Computed values

Formula & System & Method & Remark & Result \\
\hline
initially bare amorphous InGaZnO4, then modified (added HF: 7.7 per nm²) & recoil ejection of H2O from the surface, kick along the outward normal to the group H2O as a whole, which has 1 O-Zn bond to the surface and whose O lies 0.65 Å below the highest atom, 1.16 nm² cell at 0 K, one trajectory after a recoil of 1.765 eV & r²SCAN molecular dynamics & may be off, as the trajectory didn't conserve energy well; a learned potential made the glass & maximum substrate atom displacement at the moment of H2O escape 0.26 angstrom \\
(100)-oriented Ge slab with a 2×1 reconstruction and every dimer atom singly terminated by H & recoil ejection of GeH from the surface, GeH group with 3 Ge–Ge bonds to the solid and its Ge at 1.45 Å below the outermost atom, launched as a whole with 8.04 eV along the outward normal, 1.28 nm² surface cell, T = 0 K, single trajectory & r²SCAN molecular dynamics & - & maximum substrate atom displacement at the moment of GeH escape 1.60 angstrom \\
Si0.5Ge0.5(100)-(2×1):H, one H per dimer atom, with an added O areal density of 6.5 nm⁻² & recoil ejection of SiHO2 from the surface, kick along the outward normal to the group SiHO2 as a whole with ligands that it shared with its neighbours, which has 1 Si-O, 1 O-Ge and 1 O-Si bonds to the surface and whose Si lies 1.21 Å below the highest atom, 1.22 nm² cell at 0 K, one trajectory after a recoil of 16.16 eV & r²SCAN molecular dynamics & - & maximum substrate atom displacement at the moment of SiHO2 escape 2.46 angstrom \\
α-cristobalite SiO2(101) surface with 4.9 F atoms per nm² & recoil ejection of SiF from the surface, kick 50° from the outward normal at a random open azimuth to the group SiF as a whole, which has 3 Si-O bonds to the surface and whose Si lies 1.45 Å below the highest atom, 1.63 nm² cell at 0 K, one trajectory after a recoil of 29.55 eV & r²SCAN molecular dynamics & - & maximum substrate atom displacement at the moment of SiF escape 0.86 angstrom \\